First-principles data

[r2SCAN+rVV10 on rescaled r2SCAN geometries] TiC in Fm-3m, He trapped at a vacancy of C, He next to 6 Ti and 12 C, including the vacancy's formation, He taken from He gas, removed C referred to the pure element (remark: not checked against measurements): solution energy without ZPE correction = 2.86 eV, ZPE-corrected solution energy (ZPE from r2SCAN) = 2.91 eV
[HSE06] alpha-quartz SiO2 in P3_221, substitutional silver impurity at the silicon site (Ag_Si), total spin moment of 0 μB in the -1 charge state and 1 μB in the -2 charge state: configuration-coordinate difference ΔQ between the q = -1 and q = -2 equilibrium geometries = 9.07 amu^½ Å, peak atomic displacement for the -1/-2 charge-state pair = 0.60 angstrom
[B3LYP-D4/C-PCM] second intermediate along the pathway by which H3PO4 breaks the Si–N bond of SiF3-N(CH3)SiH3 (a cluster representing SiCN) in water, 3 further explicit waters, etchant at 1 mol/L, associative path; at this point: adduct: Si–N(leaving group) distance = 1.947 angstrom, new-bond length d(Si–O) = 1.652 angstrom, angle θ between the newly formed bond and the bond to the leaving group (LG) = 91 deg
[rev-vdW-DF2] zinc-blende ZnS(110), with one H2S for each top Zn, a third of them split into SH and H, band of the S-H stretch of weakly hydrogen-bonded SH2 bonded to Zn (the 2nd highest in wavenumber of 4 such; one mode per cell), 1.2 nm² cell: ν̃_harm = 2314 cm-1
[r2SCAN+rVV10 on r2SCAN geometries] additional iridium atom in the amorphous Nb2O5 matrix, +3 charge state, Fermi level at the middle of the gap, averaged over supercells using the most stable site in each (remark: not checked against measurements; a learned potential made the glass; the glass settled further in some cells): formation energy in the Ir-rich limit (bulk Ir reference) = 0.44 eV, solution energy relative to an isolated Ir atom = -7.14 eV
[r2SCAN+rVV10//rev-vdW-DF2] an adlayer of CH3CH(CH2)CH3 on Al-terminated NiAl(100), 1.0 nm² cell (remark: not checked against measurements): mean energy of formation per adsorbate from CH4(g) and H2(g) at 1.0 per nm² = 1.72 eV, mean energy of formation per adsorbate from CH4(g) and H2(g) at 2.0 per nm² = 1.74 eV, mean energy of formation per adsorbate from CH4(g) and H2(g) at 3.0 per nm² = 1.73 eV, mean energy of formation per adsorbate from CH4(g) and H2(g) at 4.0 per nm² = 1.75 eV, mean energy of formation per adsorbate from CH4(g) and H2(g) at 5.0 per nm² = 2.10 eV
[RPBE//rev-vdW-DF2] the reaction Mo((CH3)3CN)2(N(CH3)2)2(g) + 12 O2(g) → Mo(s) + 12 CO2(g) + 15 H2(g) + 2 N2(g) (remark: this method missed its lab check, putting depositions too far uphill): reaction energy (electronic) = -42.20 eV, Gibbs reaction energy at 200 °C, all gases at 1 bar each = -54.01 eV, Gibbs reaction energy at 300 °C, all gases at 1 bar each = -55.91 eV, Gibbs reaction energy at 400 °C, all gases at 1 bar each = -57.85 eV
[r2SCAN] amorphous In-Ga-O with In:Ga = 1:5, Ga atom (bonded to 4 O; to 5 O without the defect; 2.37 Å from the defect) at an O vacancy (charge 0; the missing O was bonded to 3 Ga; nearest metals Ga at 1.5 Å, Ga at 1.8 Å, Ga at 2.4 Å, Ga at 2.9 Å and In at 3.6 Å) (remark: not checked against measurements; a learned potential made the glass; with the core hole its sign may differ): Ga 1s BE shift (initial state only) vs. mean Ga BE of the defect-free film = 0.28 eV, initial-state chemical shift of the Ga 1s XPS binding energy from the same atom's defect-free value = 0.31 eV
[LAK on r2SCAN geometries] amorphous mixed oxide of indium, gallium and zinc in the atomic proportions 1:2:1, O atom (bonded to 1 In, 2 Ga and 1 Zn; 2.75 Å from the defect) at interstitial H (charge -1; as H on metal; nearest metals In at 1.7 Å, Ga at 2.5 Å, Ga at 3.1 Å, Ga at 3.1 Å and In at 3.2 Å) (remark: such values missed their lab check; a learned potential made the glass; usually not the lowest form at this charge): ¹⁷O QCC (C_Q) = 4.50 MHz
[r2SCAN] amorphous In-Ga-O with In:Ga = 1:2, O atom (bonded to 2 Ga; 3.37 Å from the defect) at interstitial H (charge -1; as H on metal; nearest metals Ga at 1.8 Å, In at 2.1 Å, In at 2.4 Å, In at 3.3 Å and Ga at 3.5 Å) (remark: not checked against measurements; a learned potential made the glass; usually not the lowest form at this charge; includes a lasting rearrangement of the glass; without the cell's charged background, about 0.2 eV higher per unit of positive charge; with the core hole its sign may differ): O 1s BE shift (initial state only) vs. mean O BE of the defect-free film = -1.00 eV, initial-state chemical shift of the O 1s XPS binding energy from the same atom's defect-free value = -0.03 eV
[PBEsol on HSE06 geometries] hexagonal GaN, substitutional indium impurity at the gallium site next to a substitutional manganese impurity at the gallium site (In_Ga–Mn_Ga), charge 0, spin 2, about Cs symmetry, nucleus: Ga with 4 N at 1.94 to 1.96 Å, 3.13 Å from the atom with the most spin, mean of 2 alike: e²qQ/h for ⁶⁹Ga = 5.33 MHz, spin density integrated over the atom's Voronoi cell = 0.006 electrons
[HSE06 at r2SCAN's lattice] bixbyite In2O3 in Ia-3, Ga on In's site next to N on O's site, charge +3, C1 symmetry: d(N–O) at the defect = 1.236 angstrom